Calculated properties

Calculations on TaMn2Cr3 [Amm2] with HSE12s yield a calculated band gap of 0.00 eV. Calculations on a neutral Y vacancy (next to 3 P and 2 Se) in Y8P4Se3 [C2/m] (30-atom cell, from the pure elements) with DFT (PBEsol) yield a formation energy of 3.44 eV.